* (20-21) grain boundary of ruthenium: LDA (CP2K, on a learned potential's structure) grain boundary specific resistivity 0.5037 fΩ m²
* Sb for Si in plane 2 (site 4, with 3 Ti and 3 Si as neighbours) at a contact of amorphous Ti0.50Si0.50 on Si, sample 17: a tunnelling model on r2SCAN (VASP, relaxed) log₁₀(ρc in Ω·cm²) -9.32
* monolayer Ru/Pt(111) surface with oxygen adsorbed from 24 L of O₂ at 350 K: the mean of r2SCAN and BEEF-vdW ΔE_ads for the last O atoms to adsorb -2.27 eV, E_ads,avg(O) -2.67 eV
* Σ5(210) Mo GB with one O_Mo defect at the loose site and another at the tight site: PET-MAD (a learned potential) grain boundary segregation energy per defect -2.34 eV, grain boundary excess energy -1.43 J m-2, excess volume per unit grain boundary area 1.02 Å
* substitutional In on Si site 2 of plane 2, with 4 Si nearest neighbors, in wide sample 4 of an amorphous Ti₀.₅₀Si₀.₅₀ contact to Si: HSE06 + SOC energy of segregation from the bulk -2.42 eV, change in electron Schottky barrier height 0.175 eV
* Si(001)/SiO₂ interface (model A, ε = +3.0%) with Si hopping via O-Si⁴⁺-O around site 1 (θ(Si-O-Si) = 118°, 132°): PET-MAD (a learned potential) E_f (relative to the atom in c-Si) 4.85 eV, energy after the jump minus energy before -1.44 eV
* O₂ on the Co(0001) surface with 1/2 monolayer of preadsorbed oxygen: BEEF-vdW (Quantum ESPRESSO) (remark: may be unconverged) Φ before O₂ adsorption 6.56 eV
* Be hopping along O-Si⁴⁺-O at a Si(111)/SiO2 interface, model E (around 1: Si-O-Si 121° and 128°) at -1.5% strain: PET-MAD (a learned potential) E_f (relative to the atom in c-Si) 1.54 eV, energy barrier for the hop 0.351 eV
* a Σ9(114) grain boundary in W with H in hole 1 and C in hole 3: PET-MAD (a learned potential, grain ang: 16, relaxed ang: 12) grain boundary segregation energy per defect -1.74 eV, excess volume per unit grain boundary area 0.506 Å
* oxygen chemisorbed on a one-atom-thick molybdenum overlayer on the (0001) face of technetium at +3 percent strain: PET-MAD (a learned potential) O adsorption energy at 1/4 ML coverage -5.61 eV, ΔE_ads(O, 1/4 → 1/2 ML) -5.18 eV, differential adsorption energy of oxygen on going from 1/2 to 1 monolayer -4.76 eV, surface-normal vibrational wavenumber of O at 1/4 ML 528 1/cm
* As substituting for Si on the film side of the a-Ti₀.₅₀(Si,Ge)0.50/Si₀.₅Ge₀.₅ contact (site 8, coordinated to 3 Ti, 1 Ge and 1 Si, sample 7): DFT-r2SCAN ΔV on dopant incorporation 1.54 Å³, residual energy E_res after removing the dopant 0.0023 eV, residual volume change after dopant removal (absolute value) 0.48 Å³
* oxygen adsorbed on a single atomic layer of cobalt over copper on nickel (111) subjected to +7% strain: PET-MAD (a learned potential) O adsorption energy at 1/4 ML coverage -4.96 eV, ΔE_ads(O, 1/4 → 1/2 ML) -4.21 eV, differential adsorption energy of oxygen on going from 1/2 to 1 monolayer -3.31 eV, surface-normal vibrational wavenumber of O at 1/4 ML 478 1/cm
* Σ11(332) GB in W with interstitial O (site 3) and substitutional H (open site): r2SCAN (VASP, on a learned potential's structure, coarse mesh) grain boundary segregation energy per defect -1.29 eV, grain boundary excess energy 0.8 J m-2
* C-decorated Ru (10-12) grain boundary (interstitial site 1 + tight substitutional site): PET-MAD (a learned potential) grain boundary segregation energy per defect -0.68 eV, grain boundary excess energy -0.529 J m-2, excess volume per unit grain boundary area 0.624 Å
* formation of H₃CH₂Si–InH–Cl by insertion of InH into H₃CH₂Si–Cl: OrbMol (a learned potential, on PBE0 structures) energy barrier of the insertion reaction 84.01 kJ/mol, ΔEr -53.29 kJ/mol
* substitutional Se_Si on the film side of the a-Ti₀.₅₀(Si,Ge)0.50/Si₀.₅Ge₀.₅ interface (wide sample 10, site 6, coordination: 4 Ti + 2 Si): r2SCAN (VASP, relaxed) energy of segregation from the bulk -2.14 eV, change in electron Schottky barrier height 0.00678 eV, ΔV on dopant incorporation -2.18 Å³
* Cu Σ9(114) grain boundary: DFT-r2SCAN grain boundary excess energy 0.732 J m-2, excess volume per unit grain boundary area 0.153 Å, grain boundary specific resistivity 0.1112 fΩ m²
* F₃Si-OCH₃ (g): MP2 (PySCF) silicon–oxygen bond energy 5.716 eV, F-atom reaction energy -1.495 eV
* substitutional P on Si site 3 of plane 5, with 4 Si nearest neighbors, in wide sample 3 of an amorphous Ti₀.₅₀Si₀.₅₀ contact to Si: HSE06 + SOC energy of segregation from the bulk -0.349 eV, change in electron Schottky barrier height -0.387 eV
* oxygen adsorbed on a single atomic layer of osmium over iridium on palladium (111) subjected to +8% strain: BEEF-vdW (Quantum ESPRESSO) O adsorption energy at 1/4 ML coverage -3.41 eV, ΔE_ads(O, 1/4 → 1/2 ML) -2.78 eV, differential adsorption energy of oxygen on going from 1/2 to 1 monolayer -1.24 eV, adsorption-induced work-function shift ΔΦ at θ = 1/4 ML 0.05 eV, surface-normal vibrational wavenumber of O at 1/4 ML 352 1/cm
* atomic oxygen on the Mo(110) surface following a 30 L O₂ exposure at 300 K: BEEF-vdW (VASP) ΔE_ads for the last O atoms to adsorb -3.06 eV, E_ads,avg(O) -3.62 eV
* Si⁰→Si¹⁺→O migration step of gallium at the (110)-oriented Si/SiO₂ interface (structural model A, entry no. 60, Si–Si = 2.45 Å, Si–O–Si = 150°): DFT-HSE06 E_f (relative to the atom in c-Si) 2.28 eV, energy barrier for the hop 0.174 eV
* Σ13(320) grain boundary in molybdenum with sulfur replacing the host atoms at the expanded site and the compressed site: DFT-r2SCAN grain boundary segregation energy per defect -2.17 eV, grain boundary excess energy 0.0208 J m-2, excess volume per unit grain boundary area 1.07 Å, grain boundary specific resistivity 1.153 fΩ m²
* H₃Sn-SnH₃ bond activation by insertion of AlCl: OrbMol (a learned potential, on PBE0 structures) energy barrier of the insertion reaction 55.25 kJ/mol, ΔEr -13.71 kJ/mol, singlet–triplet separation of the inserting reagent 100.79 kJ/mol
* Ge hopping along O-Zn(for Si⁴⁺)-O at a Si(001)/SiO2 interface, model A (around 8: Si-O-Si 134° and 125°) at -3.0% strain: PET-MAD (a learned potential) E_f (relative to the atom in c-Si) -1.94 eV, energy barrier for the hop 2.89 eV
* S impurity occupying Si site 1 in atomic plane 1 of an amorphous Ti₀.₅₀(Si,Ge)0.50 contact to Si₀.₅Ge₀.₅ (sample 10, neighbouring atoms: 2 Ti, 2 Ge and 1 Si): a tunnelling model on r2SCAN (VASP, relaxed) log₁₀(ρc in Ω·cm²) -9.19
* Pb hopping along O-Ge(for Si⁴⁺)-O at a Si(110)/SiO2 interface, model D (around 28: Si-O-Si 158° and 135°): HSE06 (VASP, on relaxed structures) E_f (relative to the atom in c-Si) 0.743 eV, energy barrier for the hop 0.912 eV
* gallium replacing silicon at site 1 (surrounded by 1 Ge and 3 Si) in atomic layer 2 of sample 3 of an amorphous Ti₀.₆₂(Si,Ge)0.38 contact on Si₀.₅Ge₀.₅: a tunnelling model on r2SCAN (VASP, relaxed, force limit: 0.01) log₁₀(ρc in Ω·cm²) -9.15
* the insertion of SiH2 into H3C-SiH3: OrbMol (a learned potential, on PBE0 structures) energy barrier of the insertion reaction 36.41 kJ/mol, ΔEr -213.19 kJ/mol, singlet–triplet separation of the inserting reagent 95.86 kJ/mol
* Σ11(113) tungsten grain boundary with boron segregated to interstices 1 and 2: PET-MAD (a learned potential) grain boundary segregation energy per defect -2.88 eV, grain boundary excess energy -0.482 J m-2, excess volume per unit grain boundary area 0.496 Å
* Cu Σ11(113) GB + O_i (site 1) + O_i (site 2) in a ×2 cell: PET-MAD (a learned potential) grain boundary segregation energy per defect -0.653 eV, grain boundary excess energy -0.641 J m-2, excess volume per unit grain boundary area 0.888 Å
* Sb-doped a-Ni₀.₅₀Si₀.₅₀/Si contact sample 4 (dopant on Si site 1, layer 1, coordination: 1 Ni + 3 Si): HSE06 + SOC energy of segregation from the bulk -1.16 eV, change in electron Schottky barrier height -0.303 eV